First-principles data

* monoclinic O2Zr (space group P21/c), Mg_Zr, charge -1, spin 1/2, about C1 symmetry, nucleus: O with 2 Zr at 1.99 to 2.02 Å and 1 Mg at 2.14 Å, 2.76 Å from the atom with the most spin: r2SCAN on HSE06 geometries (remark: this charge is never the stable one) ¹⁷O CQ 1.21 MHz, Voronoi atomic spin population ρ 0.037 electrons
* low quartz (O2Si), Y_Si, charge +1, spin 1, about C1 symmetry, nucleus: O with 1 Si at 1.66 Å, with the most spin: r2SCAN on HSE06 geometries (remark: a lower, rearranged state exists) ¹⁷O CQ -14.4 MHz, Voronoi atomic spin population ρ 0.932 electrons
* HfO4Zr (space group Pc), Fe_Hf, polar orthorhombic phase, Hf and Zr in alternate (001) planes, charge -1, spin 5/2, about C1 symmetry, nucleus: O with 1 Fe at 2.10 Å, 2 Zr at 2.13 to 2.29 Å and 1 Hf at 2.23 Å, 2.1 Å from the atom with the most spin: r2SCAN on HSE06 geometries ¹⁷O CQ 1.13 MHz, Voronoi atomic spin population ρ 0.092 electrons
* sapphire (Al2O3), (V_Al–Si_Al) defect complex, charge +1, spin 3/2, about C3 symmetry, nucleus: O with 3 Al at 1.87 to 1.94 Å, with the most spin, mean of 3 alike: r2SCAN on HSE06 geometries (remark: the ground state is unsure) ¹⁷O CQ -11.8 MHz, Voronoi atomic spin population ρ 0.722 electrons
* GaInO4Zn (space group P2/m), (V_Ga–Si_Ga) defect complex, Ga and Zn ordered in rows, charge -1, spin 1/2, about C1 symmetry, nucleus: O with 1 Ga at 1.89 Å and 1 Zn at 2.00 Å, with the most spin: r2SCAN on HSE06 geometries (remark: this charge is never the stable one) ¹⁷O CQ -10.3 MHz, Voronoi atomic spin population ρ 0.658 electrons
* monoclinic HfO2 (space group P21/c), vacancy of Hf next to a vacancy of O, charge -3, spin 1/2, on the O site with 3 Hf at a mean 2.08 Å, about C1 symmetry, nucleus: O with 3 Hf at 2.05 to 2.11 Å, 2.11 Å from the atom with the most spin: r2SCAN on HSE06 geometries ¹⁷O CQ -1.05 MHz, Voronoi atomic spin population ρ 0.061 electrons
* HfSiO4 (space group I41/amd), N on O's site next to interstitial H, charge -1, spin 1/2, about C1 symmetry, nucleus: O with 1 Si at 1.61 Å and 2 Hf at 2.18 Å, 2.18 Å from the atom with the most spin: r2SCAN on HSE06 geometries (remark: this charge is never the stable one; the sign means little, as η is near 1) ¹⁷O CQ -2.52 MHz
* beta-Ga2O3, V_O, charge +1, spin 1/2, on the O site with 3 Ga at a mean 1.91 Å, about Cs symmetry, nucleus: O with 4 Ga at 1.87 to 2.07 Å, 1.87 Å from the atom with the most spin: r2SCAN on HSE06 geometries (remark: this charge is never the stable one) ¹⁷O CQ -2.58 MHz, Voronoi atomic spin population ρ 0.036 electrons
* antiferrodistortive O3SrTi, V_Sr, charge -1, spin 1/2, about C1 symmetry, nucleus: O with 2 Ti at 1.88 to 2.07 Å and 2 Sr at 2.65 to 2.71 Å, 2.74 Å from the atom with the most spin, mean of 2 alike: HSE06 (remark: this charge is never the stable one; some of the distortion may be the host's own; the sign means little, as η is near 1) ¹⁷O CQ -1.14 MHz, asymmetry parameter η 0.91
* tetragonal rutile O2Sn, (V_O–N_O) defect complex, charge +2, spin 1/2, about C2v symmetry, nucleus: O with 3 Sn at 2.02 to 2.09 Å, 4.05 Å from the atom with the most spin, mean of 2 alike: r2SCAN on HSE06 geometries ¹⁷O CQ 6.87 MHz, Voronoi atomic spin population ρ 0.001 electrons
* anatase O2Ti, Fe_Ti, charge 0, spin 2, about D2d symmetry, nucleus: O with 2 Ti at 1.91 to 1.95 Å and 1 Fe at 1.96 Å, 1.96 Å from the atom with the most spin, mean of 4 alike: r2SCAN on HSE06 geometries ¹⁷O CQ -2.66 MHz, Voronoi atomic spin population ρ 0.087 electrons
* MgO, (H_i–V_Mg) defect complex, charge +1, spin 1, about Cs symmetry, nucleus: O with 6 Mg at 2.08 to 2.14 Å, 5.11 Å from the atom with the most spin, mean of 2 alike: r2SCAN on HSE06 geometries (remark: HSE06, which gave the structure, may spread the hole too far) ¹⁷O CQ -0.70 MHz, Voronoi atomic spin population ρ 0.037 electrons